DFT results

HSE06 run on alpha-quartz SiO2 (P3221), Ge on Si's site next to interstitial H, net spin 0 μB at charge +1 and 1 μB at charge 0 (remark: it has rearranged away from the named sites; one charge is never the lowest (negative U); such energies were too low in their lab check) finished: vertical emission energy if radiative (electron capture at charge +1) = 0.47 eV, vertical photoionization energy (electron release from charge 0) = 6.06 eV, vertical emission energy if radiative (hole capture at charge 0) = 1.77 eV, vertical photoionization energy (hole release from charge +1) = 7.35 eV
r2SCAN run on Zn/Hf co-substituted wurtzite GaN with cation-site fractions of 16.7% Zn and 16.7% Hf, (0001) film, 0% biaxial strain, Ga32Zn8Hf8N48 SQS cell, homogeneous polarization switching via the h-BN-like structure (remark: not checked against measurements) finished: switching barrier = 371.6 meV per formula unit, energy of the reversed state relative to the start, with the dopants left in place = -3.6 meV per formula unit, spontaneous polarization (half the charge switched along c) = 122.9 μC/cm²
r2SCAN ΔSCF on r2SCAN+rVV10 geometries run on bare (001) surface of C54-TiSi2, C atom (bonded to 3 H and C; one of 4 alike) of intact adsorbed Hf(NEtMe)4, surface concentration Γ = 0.64 nm⁻² (remark: its lab check passed, but had no case like this; the thin slab distorts; the surface is metastable, as it has a lower form; the hole is probably overscreened in this small cell) finished: core-level C 1s binding energy (from the Fermi level, calibrated to one measured line) = 285.56 eV
harmonic transition-state theory on rev-vdW-DF2 run on reaction Ni(tmeda)(CH3)Cl* + H* → Ni(tmeda)Cl* + CH4* on Al-terminated NiAl(100), tmeda: tetramethylethylenediamine (remark: this method missed its lab check on barriers; a bond is so stretched that an adsorbate may be little more than its pieces) finished: log10 of the forward rate constant in s⁻¹ (200 °C, per site at unit coverages) = -0.3, log10 of the forward rate constant in s⁻¹ (300 °C, per site at unit coverages) = 1.7, log10 of the forward rate constant in s⁻¹ (400 °C, per site at unit coverages) = 3.2